{"formula": "a-SiOCN (11 at.% H, Si40O40N18C10H14 supercell)", "case": "one CH4 molecule, at one cell's bottleneck, in a ring of 11 Si, 2 C, 2 N and 7 O atoms, centred 2.29 Å from the nearest atom of the undisturbed glass, closest contact H to H 1.88 Å", "xc": "rev-vdW-DF2 on r²SCAN+rVV10 geometries", "remark": "not checked against measurements; the glass is a bond-switching model", "barrier to permeation (highest point of the easiest path through the glass, relative to the free gas) [eV]": 0.50, "barrier to diffusion (highest point of the easiest path through the glass, relative to the lowest site) [eV]": 0.85}